{"compound": "MgCa2O2Cl2", "space_group": "I4/mmm", "method": "r2SCAN+rVV10", "energy of formation [eV/atom]": -2.9}
{"compound": "AuBa2I2", "space_group": "R-3m", "method": "vdW-DF3-opt2", "energy of formation [eV/atom]": -1.2}